LiPdGa2 (Fm-3m, #225), +1.6% biaxial strain parallel to (001) / AM05 / density of states within about 0.2 eV of the Fermi energy: 0.239 states/eV per atom / average v_F: 10.37 10⁵ m/s / energy difference ΔE with respect to the unstrained lattice: 1.433 meV atom⁻¹ / mean in-plane stress σ_∥ (positive = tensile): 0.887 GPa
Pt2Hg3Sn (R3m, #160) / PBE / density of states within about 0.2 eV of the Fermi energy: 0.458 states/eV per atom
Ni3Cu3Sn2 (Pm, #6), shear strain of +4.5% between the [010] and [001] directions / PBE / density of states within about 0.2 eV of the Fermi energy: 0.490 states/eV per atom
IrCo2Al (P4/mmm, #123) / LDA / density of states within about 0.2 eV of the Fermi energy: 1.306 states/eV per atom / average v_F: 2.422 10⁵ m/s / spin polarization near the Fermi level: 1.80 % / maximum site-projected spin moment: 0.151 Bohr magnetons
GeSi2C2 (Imm2, #44) / rev-vdW-DF2 / density of states within about 0.2 eV of the Fermi energy: 0.176 states/eV per atom
VNbO4 (Cmmm, #65), under 4 GPa pressure / PBE / density of states within about 0.2 eV of the Fermi energy: 0.555 states/eV per atom / spin polarization near the Fermi level: 82.41 % / maximum site-projected spin moment: 1.462 Bohr magnetons
ordered Sn0.375Ge0.625 (Cm, #8), shear strain of +6.75% between the [010] and [100] directions / r2SCAN / density of states within about 0.2 eV of the Fermi energy: 0.122 states/eV per atom / energy difference ΔE with respect to the unstrained lattice: 10.97 meV atom⁻¹ / shearing stress (τ): 1.875 GPa
NiH (Fm-3m) / AM05 (remark: doubtful) / density of states within about 0.2 eV of the Fermi energy: 0.397 states/eV per atom
TiTaSiGe (Pmmm, #47), +1% biaxial strain parallel to (001) / PBEsol / density of states within about 0.2 eV of the Fermi energy: 0.475 states/eV per atom / energy difference ΔE with respect to the unstrained lattice: 1.774 meV atom⁻¹ / mean in-plane stress σ_∥ (positive = tensile): 1.893 GPa
RhPtAl2 (P4/mmm, #123), -2.25% biaxial strain parallel to (001) / PBE / density of states within about 0.2 eV of the Fermi energy: 0.546 states/eV per atom / average v_F: 4.652 10⁵ m/s / energy difference ΔE with respect to the unstrained lattice: 10.30 meV atom⁻¹ / mean in-plane stress σ_∥ (positive = tensile): -1.284 GPa
ZrTe2 (P-3m1, #164), +2.25% equibiaxial strain in (0001), other strain components zero / LDA / density of states within about 0.2 eV of the Fermi energy: 0.318 states/eV per atom / average v_F: 4.916 10⁵ m/s / energy difference ΔE with respect to the unstrained lattice: 8.332 meV atom⁻¹ / mean in-plane stress σ_∥ (positive = tensile): 2.058 GPa
ordered Cs0.5Li0.5CuCl3 (I-4m2, #119), under 1.5 GPa pressure / PBEsol / density of states within about 0.2 eV of the Fermi energy: 0.198 states/eV per atom
Ti9Nb (P-6m2, #187), under 5 GPa pressure / r2SCAN / density of states within about 0.2 eV of the Fermi energy: 1.040 states/eV per atom
ordered Si0.5Ge0.5 (P63/mmc, #194) / GFN1-xTB (tight binding) / density of states within about 0.2 eV of the Fermi energy: 0.493 states/eV per atom / average v_F: 6.300 10⁵ m/s / arithmetic mean of the Voigt and Reuss shear moduli: 34.34 GPa / VRH-averaged elastic modulus E: 92.84 GPa / energy difference ΔE with respect to the Cm phase: 383.7 meV atom⁻¹
L12 Pd3Pt (Pm-3m) / WC / density of states within about 0.2 eV of the Fermi energy: 1.993 states/eV per atom / average v_F: 2.663 10⁵ m/s
Fe3In2 (R-3m, #166), +1% biaxial strain parallel to (0001) / PBEsol / density of states within about 0.2 eV of the Fermi energy: 0.859 states/eV per atom / spin polarization near the Fermi level: -49.21 % / maximum site-projected spin moment: 2.055 Bohr magnetons / energy difference ΔE with respect to the unstrained lattice: 2.328 meV atom⁻¹ / mean in-plane stress σ_∥ (positive = tensile): 2.496 GPa
V3Pb (P63/mmc, #194), +0.5% biaxial strain parallel to (0001) / LDA / density of states within about 0.2 eV of the Fermi energy: 1.399 states/eV per atom
rhombohedral Sb (R-3m), +2% biaxial strain in the (0001) plane / r2SCAN (remark: doubtful) / density of states within about 0.2 eV of the Fermi energy: 0.050 states/eV per atom
TiLi2Al (Fm-3m, #225) / BLYP / density of states within about 0.2 eV of the Fermi energy: 0.642 states/eV per atom / average v_F: 3.071 10⁵ m/s
VAlO3 (R-3, #148), -4.5% equibiaxial strain in (0001), other strain components zero / optB86b-vdW / density of states within about 0.2 eV of the Fermi energy: 0.339 states/eV per atom / spin polarization near the Fermi level: -90.44 % / maximum site-projected spin moment: 0.866 Bohr magnetons
Ba2FeNbO6 (P4/mmm), started as P4/mmm / LDA (remark: not the ground state) / density of states within about 0.2 eV of the Fermi energy: 0.262 states/eV per atom / spin polarization near the Fermi level: -43.20 % / maximum site-projected spin moment: 3.198 Bohr magnetons
WSnSe4 (P3m1, #156) / rSCAN / density of states within about 0.2 eV of the Fermi energy: 0.257 states/eV per atom
BaAl4 (I4/mmm) / WC / density of states within about 0.2 eV of the Fermi energy: 0.272 states/eV per atom
ordered Si0.5Sn0.5 (P-3m1, #164) / MS2 (remark: doubtful) / density of states within about 0.2 eV of the Fermi energy: 0.229 states/eV per atom